First-principles data

crystal	symmetry	case	functional	result
Pt₇Zn₂	P3̄1m	-	DFT-HSE06	bulk modulus 238 GPa
Sc₂ZrPd(110) surface	P4/mmm	film 9.3 angstroms in thickness	HISS	electronic DOS in a window of about ±0.2 eV centered on the Fermi energy 0.698 states/eV per atom